Simulation summary

CdZnGa3As3Se2 (space group Cm) | r2SCAN+rVV10 | net spin moment 0.00 μB per atom
GeSi15C16 (space group Pmm2) | r2SCAN+rVV10 | net spin moment 0.00 μB per atom
TlCd2O2(BO3) (space group P2/m) | r2SCAN | net spin moment 0.00 μB per atom
Fe7CrW12O48 (space group R3) | r2SCAN+U (remark: the magnetic order is undecided) | net spin moment 0.03 μB per atom